Simulation summary

Within DFT (PBEsol), an As substitutional on S (AsS) (next to 2 Hg and 2 Zn) in tetragonal ordered Cd₀.₄Hg₀.₄Zn₀.₂S (I4̄m2, tetragonal) (20% As) (remark: doubtful) is found to have a net spin magnetisation per cell of 0.100 μ_B and a largest single-site spin moment (m_max) of 0.041 μ_B.
A Bi substitutional on Ca (BiCa) in monoclinic Ca₂Nb₂O₇ (C2/m, monoclinic) (1 in 6) was studied in HSE06 hybrid DFT, where its calculated widest gap in the density of states around E_F equals 3.298 eV, its calculated occupied-unoccupied gap equals 0.478 eV and its net spin magnetisation per cell equals 1 μ_B. In the lab, undoped Ca2Nb2O7 (phase not stated) shows a band gap of 4.3 eV (powder).